HSEsol predicts that Al3InO6 (C2/m) has an electron effective mass m* of 0.39 m₀.

DFT-r2SCAN gives BaAgBiTe3 (P21/m) an electron effective mass m* of 0.25 m₀.